Formula	Space group	Method	Remark	Result
CsPt2	No. 191	DFT-PBEsol	the magnetic order is undecided	net magnetic moment 0.00 μB/atom
DyMgCoNi3	No. 160	DFT-r2SCAN	-	formation energy -0.28 eV/atom
Bi2ClF5	No. 71	DFT-r2SCAN	-	formation energy -2.35 eV/atom
Zn-doped GaSe (10^18 cm⁻³) grown at 900 °C with an anion share of 0.65	-	VASP (PBEsol with hybrid band edges)	-	log10 of the holes per cm³ 14.86; log10 of the solubility per cm³ 18.68; supersaturation -0.287 eV
Ba2Pd2In(2 0 -1)	No. 15	DFT-r2SCAN	-	work function 2.72 eV
diamond-cubic carbon layer with a thickness of 20 µm and a doping concentration of 2.8×10¹⁶ cm⁻³	-	Quantum ESPRESSO (PBE)	-	breakdown voltage 642 V; electrons' drift velocity at breakdown 1.65 10⁷ cm/s; holes' ionisation threshold 6.30 eV
Zr2Ga3	No. 43	DFT-r2SCAN	-	shear modulus 75 GPa; Young's modulus 186 GPa
GaAs grown in a hydrogen ambient (10^−1 bar, 720 °C, anion share 0.9) with Zn at a doping level of 10^18.3 cm⁻³ and given a post-growth anneal at 550 °C	-	VASP (PBEsol with hybrid band edges)	-	log10 of the holes per cm³ 18.29; acceptor level 0.0223 eV; log10 of the solubility per cm³ 19.91; supersaturation -0.649 eV
C15 LaOs2(1 1 0)	No. 227	DFT-PBE	-	work function 3.35 eV
MoS2 with 50% WS2, doped with 10^20.7 cm⁻³ Nb, grown at 925 °C with anion share 0.88 and 10^−3.5 bar of hydrogen, annealed at 425 °C	-	VASP (PBEsol with hybrid band edges)	hydrogen from H2 or its compound with the anion, whichever gives it the lower chemical potential	log10 of the holes per cm³ 20.70; log10 of the solubility per cm³ 20.45; supersaturation 0.197 eV
MgZn2CdSe4 on Ga3InAs4 at +1% strain, cation first	-	HSE06 with PBE spin-orbit shift and PBE potential alignment	positive if it keeps its carrier in the second material	valence band offset 1.53 eV; conduction band offset 0.0255 eV
SiC: 4H-SiC with 1 B, 2 C and 1 O added, and 1 Si removed, in charge state −1, structure 1d3525	-	our DFT code (PBEsol)	-	energy from the start -0.35 eV